DFT results

PBEsol predicts that neutral Ru_Cu in tetragonal RuCuAl4 (I422) (vs. pure elements, 24 atoms/cell) has a defect formation energy of -0.18 eV.

PBE gives neutral Fe_As in tetragonal Li2Fe2PAs (P4mm) (vs. pure elements, 24 atoms/cell) (remark: doubtful: it includes the strain energy of another functional's geometry) a defect formation energy of 3.27 eV.